Calculated properties

1. P21/c monoclinic phase of ZrO2 with La dopants on 6.25% of cation sites and Nb co-dopants on 6.25%, clamped to the polar phase's (001) plane at +2% biaxial strain, in its own lowest orientation, one quasi-random Zr28La2Nb2O64 cell: r2SCAN+rVV10 effective coordination number around O 3.3, average first-shell bond length of O 2.141 Å
2. free-standing (001) slab of antipolar orthorhombic (Pbca) HfO2 with 6 cation layers, indexed on a 10.0 × 5.2 × 5.0 Å cell, with 5 H2O taken up on each face per 52 Å² cell: r2SCAN+rVV10 (remark: not checked against measurements) average M–OH bond length for surface OH coordinated to 2 cations 2.16 Å, average net charge from Bader analysis of surface OH attached to 2 metal centers -0.69 e, average Bader charge q of non-cation-bound H2O at the surface -0.01 e, mean H2O–cation bond distance for surface H2O with 1 cation neighbour 2.33 Å, average Bader charge per surface H2O with 1 cation neighbor 0.02 e
3. gas-phase reaction ZnMe(OSiH3) → Zn(OSiH3) + Me: PBE0-D3(BJ) R(Zn-C_LG) in the reactant, LG = leaving group 1.900 Å, Σ(Wiberg-Mayer bond orders) to the leaving ligand 0.70, relaxed stretching force constant of the bond being broken 249 N/m, q_Bader(leaving ligand) in the reactant -0.32 e, vertical electronic dissociation energy (unrelaxed fragments) 360 kJ/mol
4. TiN(111), with a full layer of NH in the places of the next N versus methylated amorphous SiO2 (a model of SiOCH), with 2.8 Si-CH3 and 1.4 OH per nm², initial uptake of bis(ethylcyclopentadienyl)ruthenium after the inhibitor (dimethylamino)trimethylsilane (100 Pa; a full layer wherever it stays), precursor at 10 Pa: transition-state theory on optB88-vdW//r2SCAN+rVV10 (no better than guessing on published processes) (remark: r2SCAN+rVV10 missed its lab check on sticking probabilities; first steps on ideal surfaces, not a film's selectivity; one patch of a glass that a learned potential made; the slab may have a lower form; this approach missed its lab check on selectivity; uptake on NH-covered TiN may be too low) log10 of the uptake rate on NH-covered TiN over that on SiOCH (150 °C) -1.1, log10 of the uptake rate on NH-covered TiN over that on SiOCH (250 °C) -1.7, log10 of the uptake rate on NH-covered TiN over that on SiOCH (350 °C) -1.9
5. adsorbate-free TiN(100), reaction RuCp2 → Ru(C5H5)* + C5H5* (dissociative adsorption), 1.16 nm² cell: RPBE//r2SCAN+rVV10 (remark: not checked against measurements; its electronic state is in doubt) precursor-state adsorption energy before reaction (negative = bound) 0.33 eV
6. zinc-blende AlSb, substitutional As impurity at the Al site (As_Al), neutral, 1e20 defects/cm³: HSE06 (partly with r2SCAN force constants) + T-matrix and Boltzmann transport (remark: the same calculation in r2SCAN missed its lab check; from a small supercell, whose images affect the defect strongly) phonon thermal conductivity at room temperature with mean free paths limited to 20 nm by boundary scattering 4.48 W/mK, phonon thermal conductivity at room temperature with mean free paths limited to 100 nm by boundary scattering 8.70 W/mK, phonon thermal conductivity at room temperature with mean free paths limited to 1000 nm by boundary scattering 14.0 W/mK
7. reaction HCO(a) → CH(a) + O(a) on PtSi(011), Si termination, b < a < c axis convention: r2SCAN+rVV10//rev-vdW-DF2 (remark: not checked against measurements; the surface itself rearranges) ΔE of reaction with adsorbates at infinite separation 0.06 eV
8. Mo(110) surface with a 1/2 ML (2×1) oxygen overlayer in threefold sites, Ga atom (bonded to 3 C, and to O of the surface) of intact adsorbed GaEt3, coverage 0.89 per nm²: r2SCAN ΔSCF on r2SCAN+rVV10 geometries (remark: not checked against measurements; at best metastable, as a reacted form is lower) core-level Ga 2p3/2 binding-energy shift (relative to Ga bonded to 3 C in gaseous GaEt3, after adding the adsorbate-free surface's work function) -1.84 eV, initial-state part of the Ga 2p3/2 shift (relative to Ga bonded to 3 C in gaseous GaEt3, after adding the adsorbate-free surface's work function) 0.01 eV, final-state (screening) part of the Ga 2p3/2 shift (relative to Ga bonded to 3 C in gaseous GaEt3, after adding the adsorbate-free surface's work function) -1.85 eV
9. an O vacancy with 2 N in place of 2 O beside it near the interface of amorphous SiO2 on amorphous InGaZnO4 (model 2), 1.3 Å into the amorphous InGaZnO4 from interface 2: HSE06 hybrid DFT (remark: one site in one model; a metastable level; this method missed its lab check) defect level (+2/+1) above E_V of a-InGaZnO4 1.20 eV, defect level (+1/0) above E_V of a-InGaZnO4 1.47 eV
10. an O vacancy in a stack of amorphous Al2O3 between Mo(110) electrodes with 6.2 more O per nm², 1.2 Å from the electrode's outer plane at interface 1, at a site bonded to 1 Al + 3 Mo, 8.9×10¹³ per cm²: LAK (remark: one site in one model; not checked against measurements) formation energy at the metal gate Fermi level, chemical potential from O2 molecules 3.83 eV, E_scav(O), this site → interstitial in the electrode interior (negative = exothermic) 2.80 eV, E(O moved to nearer interface) − E(O at this site) -0.83 eV
11. bond cleavage in CH3C(CH3)N* yielding CH3C(CH2)N* + H* on ε-TaN(10-11) terminated by N atoms: r2SCAN+rVV10//rev-vdW-DF2 (remark: not checked against measurements) ΔE of reaction with adsorbates at infinite separation -1.35 eV
12. bare (0001) face of ruthenium, reaction HfCl4 → HfCl4* (between the inhibitors) at a full inhibitor layer of ethanol (bound by EtOH → C2H5O* + ½ H2; 5.7 per nm²), 1.57 nm² cell: r2SCAN+rVV10 (remark: not checked against measurements; the inhibitors move aside, over an unknown barrier) final-state energy with products adsorbed, relative to reactants at infinite separation -2.19 eV
13. Si(100)-(2×1), with one NH2 and one H on each dimer, and every NH2 on the same side of the row, band of the Hf-N stretch of NH bonded to Hf and Si (mixed with the skeletal bend at Si bonded to N and three Si; one mode per cell) at the reacting site after the step N-H* + HfCl4 → N-HfCl3* + HCl, 1.2 nm² cell: rev-vdW-DF2 (remark: the product may have lower forms) mean length of the bonds involved in the stretch 2.008 Å
14. TiO2 in the anatase structure, (001) film clamped to the lattice of LaNiO3, space group I41/amd, the ideal anatase cell's axes a ≤ b, single domain at 0 K and fixed strain: DFT-LDA (remark: the same calculation in r2SCAN+rVV10 missed its lab check) ⟨ε_s⟩ 48.1, static dielectric constant ε_s normal to the film plane 27.3, static κ along the a axis 58.4, b-axis static dielectric constant 58.4, static permittivity ε_c 27.3
15. cubic GaP, substitutional S impurity at the P site (S_P), charge +1, no free-carrier scattering: HSE06 (partly with r2SCAN force constants) + T-matrix and Boltzmann transport (remark: the same calculation in r2SCAN missed its lab check on dopants that give free carriers; the defect's scattering is probably a little low) κ_lat(300 K) at a defect concentration of 1×10¹⁷ cm⁻³ 114 W/mK, lattice thermal conductivity (LTC) with 1 × 10^18 defects/cm^3 at room temperature 113 W/mK, lattice thermal conductivity κ_l (300 K, 1e19 defects/cm³) 110 W/mK, lattice thermal conductivity (LTC) with 1 × 10^20 defects/cm^3 at room temperature 87.3 W/mK, κ_L at room temperature with 1 × 10²¹ defects/cm³ 44.4 W/mK
16. coherent epitaxial film of In0.5Ga0.5As on the (001) surface of InP, As atom (bonded to 1 Ga at 2.48 Å and 3 In at 2.62 to 2.63 Å; 0.8 Å into the In0.5Ga0.5As from the interface) in a stack: r2SCAN ΔSCF on HSE06 geometries (remark: atoms' shifts narrowly missed their lab check; one small model of the interface; the alloy is an ordered stand-in) As 3d binding energy shift relative to the average inside the In0.5Ga0.5As layer -0.04 eV
17. F at an interstitial site in amorphous In-Ga-Zn oxide (In:Ga:Zn = 3:1:1 at. ratio), at a site where it rests at charge -1 as a fluoride ion, with F bonded to In at 2.17 Å, Ga at 2.18 Å, In at 2.21 Å, Fermi level at the conduction band minimum, against ½F2: HSE06 (relaxed in HSE06) (remark: a learned potential made the glass; not checked against measurements; one site in one model) formation energy of the defect in the -1 charge state -2.77 eV
18. non-crystalline SiO2 with 4.1 surface OH groups per square nanometer, reaction [CH3O3S]* + HfCp(NMe2)3 → NMe2* + [CH3O3S]Hf(C5H5)(NMe2)2 (HfCp(NMe2)3 = (cyclopentadienyl)tris(dimethylamido)hafnium) at a full inhibitor layer of methanesulfonic acid (bound by MeSO3H + OH* → CH3SO3* + H2O; 3.4 per nm²), 1.45 nm² cell: ωB97M-V//r2SCAN+rVV10 (remark: not checked against measurements; one patch of a glass that a learned potential made; the slab has a lower form) final-state energy with products adsorbed, relative to reactants at infinite separation -1.64 eV, ΔE_r for non-interacting reactants going to non-interacting products -0.59 eV
19. non-crystalline In–Ga–Zn oxide with [In]:[Ga]:[Zn] = 5:1:6, In atom (neighbours O at 2.13, 2.18, 2.19, 2.21 and 2.34 Å; H at 2.01 Å; nearest metal Zn at 3.12 Å; 2.01 Å from the defect) at an O vacancy holding two H (charge 0; as two H on metals; the missing O was bonded to 3 In; nearest metals In at 2.0 Å, In at 2.4 Å, In at 2.5 Å, In at 2.6 Å and In at 3.1 Å): LAK on r2SCAN geometries (remark: such values missed their lab check, which had only other elements; a learned potential made the glass; includes a lasting rearrangement of the glass) ¹¹⁵In quadrupolar coupling constant C_Q -143 MHz, quadrupolar asymmetry parameter η_Q 0.59
20. reactant complex of the gas-phase abstraction Ir(acac)(cod) + OH → Ir(cyclo[CH2CH2CHCHCH2CHCHCH])(acac) + H2O, doublet; acac: acetylacetonate, cod: 1,5-cyclooctadiene: r2SCAN-D4//ωB97X-D3(BJ) (remark: not checked against measurements) enthalpy relative to the separated reactants at 298 K -156.7 kJ/mol
21. CN_ad → C_ad + N_ad on Al/Rh-terminated RhAl(110): RPBE//rev-vdW-DF2 (remark: not checked against measurements) ΔE of reaction with adsorbates at infinite separation 1.95 eV
22. the gas-phase dissociative electron attachment e⁻ + SnHCl3 → SnCl3 + H⁻: r2SCAN-D4//ωB97X-D3(BJ) (remark: not checked against measurements) E_th (thermochemical, 0 K) 2.10 eV
23. low-density amorphous InGaZnO4 (5.53 g/cm³), In atom (bonded to 5 O at 2.10 to 2.22 Å), defect-free, quenched sample 8: r2SCAN meta-GGA (remark: such values missed their lab check, which had only other elements; a learned potential made the glass) ¹¹⁵In quadrupolar coupling constant C_Q -149 MHz, quadrupolar asymmetry parameter η_Q 0.56
24. Si–Si oxidation by ClO⁻(aq) in silicon modeled as the Si(SiH3)F2-SiH3 cluster, 3 further explicit waters, etchant at 1 mol/L, multistep oxidation: DLPNO-CCSD(T)/CBS//B3LYP-D4 plus ωB97M-V/SMD solvation (remark: this method missed its lab check) relative Gibbs energy of the pre-reactive complex (25 °C, separated reactants as zero) 40.0 kJ/mol, Gibbs free energy of the intermediate (adduct) relative to the separated reactants at 25 °C -9.2 kJ/mol, Gibbs energy of the second transition state relative to the separated reactants (Si-O forms, Si-Si breaks and O-Cl breaks, 25 °C) 10.4 kJ/mol, Gibbs free energy of the product complex relative to the separated reactants at 25 °C -509.5 kJ/mol